Simulation summary

Formula, Symmetry, Functional, Remark, Energy relative to the composition-weighted average of GaBi₃ and GaMg₃ in their Pm3̄m forms [meV atom⁻¹]
intermetallic Ga₂Mg₃Bi₃, "Fmmm, #69", PBEsol, doubtful: the cell and its end members may not have kept one structure, -68.86